Computed values

ordered Ta0.5Nb0.5C [R-3m] by PET-OMat-S (machine-learned potential) -> arithmetic mean of the Voigt and Reuss shear moduli 171.5 GPa, Young's modulus E in the Hill approximation 432.1 GPa, C11 517.3 GPa, C12 173.7 GPa, C13 208.9 GPa, C33 479.0 GPa